Computed values

rhombohedral AlBiF6 (R-3) / r²SCAN / effective mass of electrons in the (001) plane 0.92 mₑ / c-axis electron effective mass 1.3 mₑ
monoclinic Au3Ca2Ga (Cm) / r²SCAN / calculated Eg^SOC 0.00 eV
tetragonal Ca2Pd3RhSb4 (P-4m2) / r²SCAN / mass per unit volume 7.34 g cm⁻³
triclinic C10H16O5 (P1) / r2SCAN+SOC / hole-band spin splitting 1 meV / conduction-band spin splitting Δc 0.00 meV
C16H16BrNO (P21) / r2SCAN+rVV10 / average QTAIM atomic volume of C 10.2 Å3 / average QTAIM atomic volume of H 6.4 Å3 / average QTAIM atomic volume of O 17.4 Å3 / average QTAIM atomic volume of N 14.4 Å3 / average QTAIM atomic volume of Br 34.2 Å3
orthorhombic IrSc6Zn5 (Cmmm) / r²SCAN / volume 18.1 Å³/atom
wurtzite-stannite CdCu2Se4Si / r²SCAN / bulk modulus 66 GPa
tetragonal AgAu4Nb (P4/mmm) / r²SCAN / bulk modulus 150 GPa
Zr2PdAl6 (P-3m1) / r²SCAN / C11 209 GPa / C12 59.6 GPa / C13 90.0 GPa / C33 168 GPa / C44 52.5 GPa / C14 -0.5 GPa
triclinic FeNpO6Zn2 (P-1) / HSE06 / calculated min. direct gap 3.23 eV
monoclinic AsBaBeFO4 (Cc) / r²SCAN / average QTAIM atomic volume of Ba 24.4 Å3 / average QTAIM atomic volume of Be 1.3 Å3 / average QTAIM atomic volume of As 7.4 Å3 / average QTAIM atomic volume of O 14.8 Å3 / average QTAIM atomic volume of F 14.4 Å3
hexagonal In2IrZn (P63/mmc) / r²SCAN / (ρλ)_max (worst transport axis) 34.3 ×10⁻¹⁶ Ω m²